crystal & symmetry & functional & remark & highest-frequency Γ mode without LO–TO splitting [1/cm] \\
\hline
IrPtCuAl & F-43m & N12 & without LO-TO splitting & 275 \\